Computed values

When the Fe-Ni compound Fe2Ni3 (C2/m, No. 12) is calculated with r2SCAN, the absorption of a small sphere in water (400 to 700 nm) is 13 μm²/μm³ and the absorption of a small sphere in water (700 to 1350 nm) is 4.6 μm²/μm³. We ran r2SCAN on the Fe-Pd-Pt compound Fe4Pd5Pt (P4/mmm, No. 123) and found that its absorption of a small sphere in water (400 to 700 nm) is 15 μm²/μm³ and its absorption of a small sphere in water (700 to 1350 nm) is 4.2 μm²/μm³. When ullmannite-type PdSbS is calculated with r2SCAN, the absorption of a small sphere in water (400 to 700 nm) is 14 μm²/μm³ and the absorption of a small sphere in water (700 to 1350 nm) is 6.3 μm²/μm³. We ran r2SCAN on the Zr-Ti-Ga compound Zr4TiGa3 (Pmm2, No. 25) and found that its absorption of a small sphere in water (400 to 700 nm) is 16 μm²/μm³ and its absorption of a small sphere in water (700 to 1350 nm) is 5.0 μm²/μm³. When BaScGa2 (P4/mmm) is calculated with r2SCAN, the absorption of a small sphere in water (400 to 700 nm) is 18 μm²/μm³ and the absorption of a small sphere in water (700 to 1350 nm) is 6.1 μm²/μm³. We ran r2SCAN on the Sc-Hf-Zn compound ScHf2Zn2 (Cmcm, No. 63) and found that its absorption of a small sphere in water (400 to 700 nm) is 14 μm²/μm³ and its absorption of a small sphere in water (700 to 1350 nm) is 4.5 μm²/μm³. When platinum aluminum silicide (PtAl6Si2) (P-62m, No. 189) is calculated with r2SCAN, the absorption of a small sphere in water (400 to 700 nm) is 6.6 μm²/μm³ and the absorption of a small sphere in water (700 to 1350 nm) is 3.3 μm²/μm³. When Mn2RuGe (F-43m) is calculated with r2SCAN, the absorption of a small sphere in water (400 to 700 nm) is 11 μm²/μm³ and the absorption of a small sphere in water (700 to 1350 nm) is 4.9 μm²/μm³. When the Ti-Nb-In compound Ti4NbIn3 (I4/mmm, No. 139) is calculated with r2SCAN, the absorption of a small sphere in water (400 to 700 nm) is 14 μm²/μm³ and the absorption of a small sphere in water (700 to 1350 nm) is 3.7 μm²/μm³. When the Sc-Ni-Ga compound Sc3Ni8Ga4 (Fm-3m, No. 225) is calculated with r2SCAN, the absorption of a small sphere in water (400 to 700 nm) is 20 μm²/μm³ and the absorption of a small sphere in water (700 to 1350 nm) is 4.8 μm²/μm³. When Ca3Cu2Sn3 (C2/m) is calculated with r2SCAN, the absorption of a small sphere in water (400 to 700 nm) is 22 μm²/μm³ and the absorption of a small sphere in water (700 to 1350 nm) is 5.5 μm²/μm³. When the Ca-Ni-In compound CaNiIn6 (P4/mmm, No. 123) is calculated with r2SCAN, the absorption of a small sphere in water (400 to 700 nm) is 11 μm²/μm³ and the absorption of a small sphere in water (700 to 1350 nm) is 5.0 μm²/μm³. We ran r2SCAN on Ca6MgAl (I4/mmm) and found that its absorption of a small sphere in water (400 to 700 nm) is 48 μm²/μm³ and its absorption of a small sphere in water (700 to 1350 nm) is 5.4 μm²/μm³. When the Ba-Pd-Cu-Ga compound Ba2Pd4CuGa3 (P-4m2, No. 115) is calculated with r2SCAN, the absorption of a small sphere in water (400 to 700 nm) is 27 μm²/μm³ and the absorption of a small sphere in water (700 to 1350 nm) is 6.0 μm²/μm³. When bismuth niobium nickel selenide (BiNbNiSe3) (P2_1/m, No. 11) is calculated with r2SCAN, the absorption of a small sphere in water (400 to 700 nm) is 16 μm²/μm³ and the absorption of a small sphere in water (700 to 1350 nm) is 6.9 μm²/μm³. We ran r2SCAN on Sc4Ag3Sn (P4/mmm) and found that its absorption of a small sphere in water (400 to 700 nm) is 21 μm²/μm³ and its absorption of a small sphere in water (700 to 1350 nm) is 8.3 μm²/μm³. We ran r2SCAN on the Pd-Cu-Ag compound Pd3CuAg2 (P-3m1, No. 164) and found that its absorption of a small sphere in water (400 to 700 nm) is 20 μm²/μm³ and its absorption of a small sphere in water (700 to 1350 nm) is 5.3 μm²/μm³. We ran r2SCAN on the Ca-Ta-Ru compound CaTa2Ru3 (P4/mmm, No. 123) and found that its absorption of a small sphere in water (400 to 700 nm) is 9.8 μm²/μm³ and its absorption of a small sphere in water (700 to 1350 nm) is 3.8 μm²/μm³. When the La-Mg-Zn-In compound LaMg2Zn2In2 (R-3m, No. 166) is calculated with r2SCAN, the absorption of a small sphere in water (400 to 700 nm) is 13 μm²/μm³ and the absorption of a small sphere in water (700 to 1350 nm) is 4.4 μm²/μm³. When lanthanum nickel gallium boride (LaNi3GaB) (P6/mmm, No. 191) is calculated with r2SCAN, the absorption of a small sphere in water (400 to 700 nm) is 16 μm²/μm³ and the absorption of a small sphere in water (700 to 1350 nm) is 7.7 μm²/μm³. We ran r2SCAN on the Zr-Rh-In compound Zr2Rh3In (P-3m1, No. 164) and found that its absorption of a small sphere in water (400 to 700 nm) is 10 μm²/μm³ and its absorption of a small sphere in water (700 to 1350 nm) is 8.2 μm²/μm³. When the Sr-Au-Ga compound Sr2Au6Ga3 (R-3c, No. 167) is calculated with r2SCAN, the absorption of a small sphere in water (400 to 700 nm) is 21 μm²/μm³ and the absorption of a small sphere in water (700 to 1350 nm) is 4.5 μm²/μm³. When TaNi2TeSe2 (P2_1/m, No. 11) is calculated with r2SCAN+rVV10, the absorption of a small sphere in water (400 to 700 nm) is 12 μm²/μm³ and the absorption of a small sphere in water (700 to 1350 nm) is 5.1 μm²/μm³. We ran r2SCAN on the Ba-Pd-Cu-Sn compound Ba2Pd4CuSn3 (P-4m2, No. 115) and found that its absorption of a small sphere in water (400 to 700 nm) is 30 μm²/μm³ and its absorption of a small sphere in water (700 to 1350 nm) is 7.0 μm²/μm³. When samarium titanium antimonide (Sm3TiSb5) (P6_3/mcm, No. 193) is calculated with r2SCAN+rVV10, the absorption of a small sphere in water (400 to 700 nm) is 13 μm²/μm³ and the absorption of a small sphere in water (700 to 1350 nm) is 4.4 μm²/μm³. We ran r2SCAN on LaMg4Zn2 (P42/mnm) and found that its absorption of a small sphere in water (400 to 700 nm) is 17 μm²/μm³ and its absorption of a small sphere in water (700 to 1350 nm) is 3.3 μm²/μm³. We ran r2SCAN on Ta4GaC2As (P-6m2, No. 187) and found that its absorption of a small sphere in water (400 to 700 nm) is 12 μm²/μm³ and its absorption of a small sphere in water (700 to 1350 nm) is 5.7 μm²/μm³. When TiPd12Bi3 (P4/mmm) is calculated with r2SCAN, the absorption of a small sphere in water (400 to 700 nm) is 12 μm²/μm³ and the absorption of a small sphere in water (700 to 1350 nm) is 3.8 μm²/μm³. When the Zr-Ta-Ga compound ZrTaGa (Ima2, No. 46) is calculated with r2SCAN, the absorption of a small sphere in water (400 to 700 nm) is 14 μm²/μm³ and the absorption of a small sphere in water (700 to 1350 nm) is 4.8 μm²/μm³. We ran r2SCAN on the La-Pd-Al-Sn compound La2Pd3Al4Sn (P-4m2, No. 115) and found that its absorption of a small sphere in water (400 to 700 nm) is 20 μm²/μm³ and its absorption of a small sphere in water (700 to 1350 nm) is 6.9 μm²/μm³. We ran r2SCAN+rVV10 on Co2AsTe2 (P6_3/mmc, No. 194) and found that its absorption of a small sphere in water (400 to 700 nm) is 15 μm²/μm³ and its absorption of a small sphere in water (700 to 1350 nm) is 4.7 μm²/μm³. We ran r2SCAN on titanium vanadium nitride (Ti3VN) (Pm-3m, No. 221) and found that its absorption of a small sphere in water (400 to 700 nm) is 13 μm²/μm³ and its absorption of a small sphere in water (700 to 1350 nm) is 5.1 μm²/μm³.